First-principles data

A complex of a H interstitial and substitutional Al on the Ga site (H_i–Al_Ga) in wurtzite GaN (M_tot = 1 μ_B at q = 0, M_tot = 0 μ_B at q = -1) was studied in DD-r2SCAN + one-dimensional multiphonon theory with HSE06 coupling (remark: one charge is never the lowest (negative U); the pair isn't bound at some charges; such values missed their lab check badly, and real capture can be far faster), where its electron capture cross section by direct multiphonon emission at 300 K for the defect in charge state 0 equals 3e-14 cm².
Within r2SCAN + one-dimensional multiphonon theory with HSE06 coupling, substitutional Os on the Ga site (Os_Ga) in beta-Ga2O3 (#12) (Ga site in a shell of 6 O, mean radius 2.00 Å, charge states +2 and +1 with net moments of 3 μB and 2 μB respectively) (remark: from an extrapolated curve; other routes probably dominate; depends on where the coupling is taken; such values missed their lab check badly, and real capture can be far faster) is found to have an electron capture cross section by direct multiphonon emission at 300 K for the defect in charge state +2 of 8.8e-17 cm².
Within HISS + one-dimensional multiphonon theory with HSE06 coupling, substitutional Tc on the Ti site (Tc_Ti) in rutile TiO2 (#136) (M_tot = 0 μ_B at q = +3, M_tot = 1 μ_B at q = +2) (remark: depends on the cell's size; other routes probably dominate; such values missed their lab check badly, and real capture can be far faster) is found to have an electron capture cross section by direct multiphonon emission at 300 K for the defect in charge state +3 of 1.1e-23 cm².
A complex of a P substitutional and an As substitutional (P_Ge–As_Ge) in diamond-cubic Ge (total spin moment of 1 μB in the +1 charge state and 0 μB in the 0 charge state, with a metastable structure in the 0 charge state) was studied in HISS + one-dimensional multiphonon theory with HSE06 coupling (remark: the pair isn't bound at some charges; from an extrapolated curve; other routes probably dominate; such values missed their lab check badly, and real capture can be far faster), where its electron capture cross section by direct multiphonon emission at 300 K for the defect in charge state +1 equals 2.2e-15 cm².
Within r2SCAN + one-dimensional multiphonon theory with HSE06 coupling, substitutional Re on the Al site (Re_Al) in alpha-Al2O3 (M_tot = 1 μ_B at q = -3, M_tot = 0 μ_B at q = -4) (remark: one charge is never the lowest (negative U); an unsure charge correction; the repulsion is overstated; such values missed their lab check badly, and real capture can be far faster) is found to have an electron capture cross section by direct multiphonon emission at 300 K for the defect in charge state -3 of 6.5e-20 cm².
Within HSE06 + one-dimensional multiphonon theory, Mo on Zn's site in wurtzite ZnO (P63mc) (net spin 0 μB at charge +4 and 1 μB at charge +3) (remark: an unsure charge correction; from an extrapolated curve; other routes probably dominate; such values missed their lab check badly, and real capture can be far faster) is found to have an electron capture cross section by direct multiphonon emission at 300 K for the defect in charge state +4 of 5e-19 cm², an electron capture cross section by direct multiphonon emission at 150 K for the defect in charge state +4 of 1.3e-19 cm², an electron capture cross section by direct multiphonon emission at 450 K for the defect in charge state +4 of 1.3e-18 cm², a nonradiative electron capture coefficient at 300 K, direct multiphonon emission, for a center initially in charge state +4 of 1.2e-11 cm³/s and an activation energy of the electron capture cross-section near 300 K, charge state +4 of 0.06 eV.
Within DD-r2SCAN + one-dimensional multiphonon theory with HSE06 coupling, a complex of antisite Zn on the Ga sublattice and substitutional N on the O site (Zn_Ga–N_O) in InGaZnO4 (#10) (cations ordered, O site, first shell of 2 Ga + 2 Zn with mean distance 1.99 Å, m_tot = 2 μB at q = 0 and 1 μB at q = -1, metastable (not lowest-energy) state at q = -1) (remark: one charge is never the lowest (negative U); the pair isn't bound at some charges; from an extrapolated curve; other routes probably dominate; such values missed their lab check badly, and real capture can be far faster) is found to have a direct nonradiative multiphonon hole capture cross section at T = 300 K, initial charge state -1 of 2.2e-17 cm².
Within HISS + one-dimensional multiphonon theory with HSE06 coupling, N on C's site next to a vacancy of C in 4H-SiC (P63mc) (on the hexagonal site of C and the quasi-cubic site of C, net spin 1 μB at charge +2 and 0 μB at charge +1) (remark: a lower electronic state was found; the pair isn't bound at some charges; the carrier changes its orbital on the way; such values missed their lab check badly, and real capture can be far faster) is found to have a direct nonradiative multiphonon hole capture cross section at T = 300 K, initial charge state +1 of 7.3e-20 cm².
Within r2SCAN + one-dimensional multiphonon theory with HSE06 coupling, interstitial H in cubic BAs (F-43m) (net spin 0 μB at charge +1 and 1 μB at charge 0) (remark: from an extrapolated curve; other routes probably dominate; such values missed their lab check badly, and real capture can be far faster) is found to have an electron capture cross section by direct multiphonon emission at 300 K for the defect in charge state +1 of 3.3e-21 cm².
A complex of substitutional C on the N site and substitutional B on the Si site (C_N–B_Si) in β-Si3N4 (#176) (N site in a shell of 3 Si, mean radius 1.73 Å, charge states +1 and 0 with net moments of 1 μB and 0 μB respectively) was studied in HSE06 + one-dimensional multiphonon theory (remark: from an extrapolated curve; such values missed their lab check badly, and real capture can be far faster), where its direct nonradiative multiphonon hole capture cross section at T = 300 K, initial charge state 0 equals 9e-18 cm², its direct nonradiative multiphonon hole capture cross section at T = 150 K, initial charge state 0 equals 6.4e-18 cm², its direct nonradiative multiphonon hole capture cross section at T = 450 K, initial charge state 0 equals 1.4e-17 cm², its nonradiative hole capture coefficient at 300 K, direct multiphonon emission, for a centre initially in charge state 0 equals 1e-10 cm³/s and its thermal activation energy of σp near 300 K, hole capture by the defect in charge state 0 equals 0.03 eV.
Substitutional Au on the Zr site (Au_Zr) in monoclinic ZrO2 (total spin moment of 1 μB in the -2 charge state and 0 μB in the -3 charge state, with a metastable structure in the -3 charge state) was studied in HSE06 + one-dimensional multiphonon theory (remark: depends on where the coupling is taken; such values missed their lab check badly, and real capture can be far faster), where its electron capture cross section by direct multiphonon emission at 300 K for the defect in charge state -2 equals 7.6e-18 cm², its electron capture cross section by direct multiphonon emission at 150 K for the defect in charge state -2 equals 5.1e-19 cm², its electron capture cross section by direct multiphonon emission at 450 K for the defect in charge state -2 equals 2.7e-17 cm², its nonradiative electron capture coefficient at 300 K, direct multiphonon emission, for a center initially in charge state -2 equals 5.1e-11 cm³/s and its activation energy of the electron capture cross-section near 300 K, charge state -2 equals 0.09 eV.
Within r2SCAN + one-dimensional multiphonon theory with HSE06 coupling, a complex of a H interstitial and substitutional S on the O site (H_i–S_O) in α-quartz SiO2 (total spin moment of 1 μB in the 0 charge state and 0 μB in the -1 charge state, with a metastable structure in the -1 charge state) (remark: one charge is never the lowest (negative U); one vibration describes it poorly; near or past the s-wave limit, so it only shows fast capture; such values missed their lab check badly, and real capture can be far faster) is found to have an electron capture cross section by direct multiphonon emission at 300 K for the defect in charge state 0 of 2.3e-13 cm².
Within r2SCAN + one-dimensional multiphonon theory with HSE06 coupling, antisite N on the B sublattice (N_B) in c-BN (M_tot = 0 μ_B at q = 0, M_tot = 1 μ_B at q = -1) (remark: a lower electronic state was found; such values missed their lab check badly, and real capture can be far faster) is found to have an electron capture cross section by direct multiphonon emission at 300 K for the defect in charge state 0 of 1.3e-17 cm².
Zn on Hf's site in HfZrO4 (Pc) (net spin 1 μB at charge -1 and 0 μB at charge -2) was studied in HISS + one-dimensional multiphonon theory with HSE06 coupling (remark: one charge is never the lowest (negative U); the host also self-traps holes; from an extrapolated curve; near or past the s-wave limit, so it only shows fast capture; such values missed their lab check badly, and real capture can be far faster), where its direct nonradiative multiphonon hole capture cross section at T = 300 K, initial charge state -2 equals 9.1e-13 cm².
A complex of a Ge-site vacancy and substitutional C on the Si site (V_Ge–C_Si) in zinc-blende SiGe (chemically ordered alloy, total spin moment of 1 μ_B in the -1 charge state and 0 μ_B in the -2 charge state) was studied in HSE06 + one-dimensional multiphonon theory (remark: the same atoms are lower as another defect; such values missed their lab check badly, and real capture can be far faster), where its electron capture cross section by direct multiphonon emission at 300 K for the defect in charge state -1 equals 3.8e-16 cm², its electron capture cross section by direct multiphonon emission at 150 K for the defect in charge state -1 equals 1.1e-16 cm², its electron capture cross section by direct multiphonon emission at 450 K for the defect in charge state -1 equals 6.2e-16 cm², its nonradiative electron capture coefficient at 300 K, direct multiphonon emission, for a center initially in charge state -1 equals 7.7e-09 cm³/s and its activation energy of the electron capture cross-section near 300 K, charge state -1 equals 0.04 eV.
Antisite Ga on the As sublattice (Ga_As) in cubic GaAs (M_tot = 1 μ_B at q = -1, M_tot = 0 μ_B at q = -2) was studied in r2SCAN + one-dimensional multiphonon theory with HSE06 coupling (remark: from an extrapolated curve; other routes probably dominate; such values missed their lab check badly, and real capture can be far faster), where its direct nonradiative multiphonon hole capture cross section at T = 300 K, initial charge state -2 equals 5e-18 cm².
Within DD-r2SCAN + one-dimensional multiphonon theory with HSE06 coupling, a complex of a Cr interstitial and a B substitutional (Cr_i–B_Si) in diamond cubic Si (M_tot = 4 μ_B at q = +1, M_tot = 5 μ_B at q = 0) (remark: from an extrapolated curve; such values missed their lab check badly, and real capture can be far faster) is found to have a direct nonradiative multiphonon hole capture cross section at T = 300 K, initial charge state 0 of 5.6e-15 cm².
Substitutional Co on the Ti site (Co_Ti) in tetragonal SrTiO3 (#140) (M_tot = 4 μ_B at q = -1, M_tot = 3 μ_B at q = -2) was studied in r2SCAN + one-dimensional multiphonon theory with HSE06 coupling (remark: the spin is unsure; a lower electronic state was found; a real capture probably passes through an excited state; depends on the cell's size; may include a distortion of the host itself; from an extrapolated curve; other routes probably dominate; such values missed their lab check badly, and real capture can be far faster), where its direct nonradiative multiphonon hole capture cross section at T = 300 K, initial charge state -2 equals 9.1e-16 cm².
Substitutional Be on the Al site (Be_Al) in wurtzite AlN (M_tot = 1 μ_B at q = 0, M_tot = 0 μ_B at q = -1) was studied in HISS + one-dimensional multiphonon theory with HSE06 coupling (remark: the carrier changes its orbital on the way; from an extrapolated curve; near or past the s-wave limit, so it only shows fast capture; such values missed their lab check badly, and real capture can be far faster), where its direct nonradiative multiphonon hole capture cross section at T = 300 K, initial charge state -1 equals 2.1e-12 cm².
F on O's site in cubic Y2O3 (Ia-3) (net spin 0 μB at charge +1 and 1 μB at charge 0) was studied in DD-r2SCAN + one-dimensional multiphonon theory with HSE06 coupling (remark: from an extrapolated curve; near or past the s-wave limit, so it only shows fast capture; such values missed their lab check badly, and real capture can be far faster), where its electron capture cross section by direct multiphonon emission at 300 K for the defect in charge state +1 equals 8e-13 cm².
Within HSE06 + one-dimensional multiphonon theory, substitutional Sb on the La site (Sb_La) in hexagonal La2O3 (M_tot = 0 μ_B at q = 0, M_tot = 1 μ_B at q = -1) (remark: one charge is never the lowest (negative U); from an extrapolated curve; such values missed their lab check badly, and real capture can be far faster) is found to have an electron capture cross section by direct multiphonon emission at 300 K for the defect in charge state 0 of 1e-19 cm², an electron capture cross section by direct multiphonon emission at 150 K for the defect in charge state 0 of 1e-22 cm², an electron capture cross section by direct multiphonon emission at 450 K for the defect in charge state 0 of 1.4e-18 cm², a nonradiative electron capture coefficient at 300 K, direct multiphonon emission, for a center initially in charge state 0 of 1.2e-12 cm³/s and an activation energy of the electron capture cross-section near 300 K, charge state 0 of 0.20 eV.
Within r2SCAN + one-dimensional multiphonon theory with HSE06 coupling, a Si-site vacancy (V_Si) in zircon (ZrSiO4) (total spin moment of 1 μB in the -1 charge state and 0 μB in the -2 charge state, with a metastable structure in the -2 charge state) (remark: one charge is never the lowest (negative U); one vibration describes it poorly; the repulsion is overstated; depends on where the coupling is taken; such values missed their lab check badly, and real capture can be far faster) is found to have an electron capture cross section by direct multiphonon emission at 300 K for the defect in charge state -1 of 1.7e-19 cm².
Within DD-r2SCAN + one-dimensional multiphonon theory with HSE06 coupling, substitutional Ni on the In site (Ni_In) in zinc-blende InP (#216) (M_tot = 3 μ_B at q = 0, M_tot = 2 μ_B at q = -1) (remark: from an extrapolated curve; other routes probably dominate; such values missed their lab check badly, and real capture can be far faster) is found to have a direct nonradiative multiphonon hole capture cross section at T = 300 K, initial charge state -1 of 1.9e-15 cm².
A H interstitial (H_i) in quartz-type GeO2 (M_tot = 0 μ_B at q = +1, M_tot = 1 μ_B at q = 0) was studied in HISS + one-dimensional multiphonon theory with HSE06 coupling (remark: one charge is never the lowest (negative U); the carrier changes its orbital on the way; from an extrapolated curve; other routes probably dominate; such values missed their lab check badly, and real capture can be far faster), where its electron capture cross section by direct multiphonon emission at 300 K for the defect in charge state +1 equals 3.3e-17 cm².
Re on Sn's site in rutile SnO2 (P42/mnm) (net spin 0 μB at charge +3 and 1 μB at charge +2) was studied in DD-r2SCAN + one-dimensional multiphonon theory with HSE06 coupling (remark: the repulsion is overstated; such values missed their lab check badly, and real capture can be far faster), where its direct nonradiative multiphonon hole capture cross section at T = 300 K, initial charge state +2 equals 4e-23 cm².
Within HSE06 + one-dimensional multiphonon theory, substitutional C on the O site (C_O) in periclase (MgO) (M_tot = 3 μ_B at q = +1, M_tot = 2 μ_B at q = 0) (remark: such values missed their lab check badly, and real capture can be far faster) is found to have a direct nonradiative multiphonon hole capture cross section at T = 300 K, initial charge state 0 of 2e-18 cm², a direct nonradiative multiphonon hole capture cross section at T = 150 K, initial charge state 0 of 1.5e-18 cm², a direct nonradiative multiphonon hole capture cross section at T = 450 K, initial charge state 0 of 4e-18 cm², a nonradiative hole capture coefficient at 300 K, direct multiphonon emission, for a centre initially in charge state 0 of 1.6e-11 cm³/s and a thermal activation energy of σp near 300 K, hole capture by the defect in charge state 0 of 0.03 eV.
Ti on Hf's site next to interstitial N in monoclinic HfO2 (P21/c) (net spin 1 μB at charge 0 and 0 μB at charge -1) was studied in HSE06 + one-dimensional multiphonon theory (remark: one charge is never the lowest (negative U); depends on where the coupling is taken; such values missed their lab check badly, and real capture can be far faster), where its electron capture cross section by direct multiphonon emission at 300 K for the defect in charge state 0 equals 3.4e-21 cm², its electron capture cross section by direct multiphonon emission at 150 K for the defect in charge state 0 equals 2.9e-22 cm², its electron capture cross section by direct multiphonon emission at 450 K for the defect in charge state 0 equals 3.1e-20 cm², its nonradiative electron capture coefficient at 300 K, direct multiphonon emission, for a center initially in charge state 0 equals 3.2e-14 cm³/s and its activation energy of the electron capture cross-section near 300 K, charge state 0 equals 0.13 eV.
Within DD-r2SCAN + one-dimensional multiphonon theory with HSE06 coupling, a complex of an O self-interstitial and a H interstitial (O_i–H_i) in bixbyite In2O3 (M_tot = 1 μ_B at q = 0, M_tot = 0 μ_B at q = -1) (remark: one charge is never the lowest (negative U); the host also self-traps holes; from an extrapolated curve; such values missed their lab check badly, and real capture can be far faster) is found to have a direct nonradiative multiphonon hole capture cross section at T = 300 K, initial charge state -1 of 1.1e-15 cm².
Within HISS + one-dimensional multiphonon theory with HSE06 coupling, a F self-interstitial (F_i) in CaF2 (#225) (M_tot = 1 μ_B at q = 0, M_tot = 0 μ_B at q = -1) (remark: the carrier changes its orbital on the way; from an extrapolated curve; near or past the s-wave limit, so it only shows fast capture; such values missed their lab check badly, and real capture can be far faster) is found to have a direct nonradiative multiphonon hole capture cross section at T = 300 K, initial charge state -1 of 1.4e-13 cm².